Simulation summary

1. baddeleyite (zirconia), N dopant on an O site complexed with a La dopant on a Zr site, q = 0, 4-coordinate O site, point group C1: HSE06 at r2SCAN's lattice d(N–O) at the defect 1.487 Å
2. zircon-type hafnium silicate, O monovacancy complexed with a N dopant on an O site, C1-symmetric defect with net charge +3: PBEsol at r2SCAN's lattice d(N–O) at the defect 1.537 Å
3. cubic yttrium oxide [Ia-3], N dopant on an O site complexed with an Al dopant on an Y site, C1-symmetric defect with net charge +2: PBEsol at r2SCAN's lattice d(N–O) at the defect 1.399 Å, interatomic distance d_Al–O from the defect Al, averaged over 3 adjacent O atoms 1.821 Å
4. bixbyite scandium oxide, Sc monovacancy complexed with a N dopant on an O site, C1-symmetric defect with net charge 0: DFT-r2SCAN d(N–O) at the defect 1.257 Å, total spin magnetic moment 2 Bohr magnetons
5. hafnium oxide [Pca21], Y dopant on a Hf site complexed with a N dopant on an O site, q = 0, 3-coordinate O site, point group C1: DFT-r2SCAN d(N–O) at the defect 1.549 Å, total spin magnetic moment 0 Bohr magnetons